Calculations on a neutral Pt-on-Ag antisite defect in AgPtZr4 (space group P4/mmm) (relative to the pure elements, supercell of 24 atoms) with r2SCAN+SOC yield a ΔE_f of -1.83 eV.
Calculations on Cu2Ag7 (space group P-31m) with r2SCAN yield a V/N of 16.1 Å^3/atom.
With r2SCAN, we obtain for a neutral In-on-Sn antisite defect in SnIn2Ba5 (space group Fmmm) (relative to the pure elements, supercell of 32 atoms) a ΔE_f of 0.90 eV.
Calculations on the (010) surface plane of Cd2Mg2STe3 (space group Cm) (11.1 Å slab) with HISS yield a theoretical direct gap E_g,dir of 2.997 eV.
With MACE-MPA-0 (machine-learned potential), we obtain for a neutral Sc-on-Zr antisite defect in ZrSc3O (space group Pm-3m) (relative to the pure elements, supercell of 35 atoms) a ΔE_f of 0.13 eV.
With PBEsol, we obtain for a neutral Cd-on-Te antisite defect in Cd3S2Te (space group P63mc) (supercell of 48 atoms) a theoretical highest occupied to lowest unoccupied eigenvalue gap of 0.000 eV.
With HSE06+D3(BJ), we obtain for Al-site Si in AlGa3Se3S (space group P63mc) (1 in every 6 substituted) a theoretical maximum gap around the Fermi energy of 1.586 eV and a theoretical highest occupied to lowest unoccupied eigenvalue gap of 0.000 eV.
With r2SCAN, we obtain for the (110) surface plane of Sn3Au3Ca (space group P21/m) (8.0 Å slab) an electronic density of states near the Fermi level (within about 0.2 eV) of 0.333 states/eV per atom.
With HSE06, we obtain for Ge2Si13As (space group P1) (far pair) a theoretical maximum gap around the Fermi energy of 0.700 eV and a theoretical highest occupied to lowest unoccupied eigenvalue gap of 0.000 eV.
With HSE06, we obtain for a neutral Pb vacancy defect (site 2 of 4) in Pb7S5Se2 (space group P-1) (supercell of 28 atoms) a theoretical maximum gap around the Fermi energy of 1.086 eV and a theoretical highest occupied to lowest unoccupied eigenvalue gap of 0.000 eV.
With PBEsol, we obtain for the (001) surface plane of In6Ti5Hf (space group Immm) (6.3 Å slab) a surface energy σ of 1.44 J m-2.
Calculations on MoNbTi (space group P3m1) with HISS yield an electronic density of states near the Fermi level (within about 0.4 eV) of 0.742 states/eV per atom.